Simulation summary

With optB88-vdW//rev-vdW-DF2, we obtain for the decomposition of surface-bound MoO2Br2 to surface-bound MoOBr2 and O on Mo(321) already carrying 10.8 O adatoms per nm² (slab area 1.11 × 10⁻¹⁴ cm² per cell) (remark: the same calculation in rev-vdW-DF2 missed its lab check on clean surfaces' barriers; the layer rearranges into a higher form than its reference, and a lower one may exist; the barrier may be too high, as the path starts above the reactants' lowest state; the saddle has no imaginary mode on a rigid slab; the surface itself rearranges) an E_a from the adsorbed reactant of 1.15 eV.
With RPBE on rescaled r2SCAN geometries, we obtain for the Cl-O pair (Cl on Rh's site and interstitial O) in cubic Rh (Fm-3m, No. 225) (108-site cell, d_pair = 4.24 Å, 1 host neighbor in common, CN(O–Rh) = 4) (remark: not checked against measurements; the interaction reaches far, so further shells and periodic images may matter) a binding energy E_b (positive values indicate an attractive interaction) of 0.096 eV.
Calculations on gaseous Ni(CO)(PH3) (name: carbonyl(phosphine)nickel) with G0W0@ωB97X-D3(BJ)//ωB97X-D3(BJ) (remark: not checked against measurements) yield a binding energy of occupied level 7, counted from the highest, with levels of like energy grouped of 15.2 eV, a binding energy of occupied level 8, counted from the highest, with levels of like energy grouped of 18.4 eV, a binding energy of occupied level 9, counted from the highest, with levels of like energy grouped of 21.8 eV and a binding energy of occupied level 10, counted from the highest, with levels of like energy grouped of 34.2 eV.
With r2SCAN meta-GGA, we obtain for the point defect Ga_Al in cubic PtAl2 (Fm-3m, No. 225) (remark: not checked against measurements) a solution energy of Ga relative to bulk Ga and bulk Al of 0.47 eV.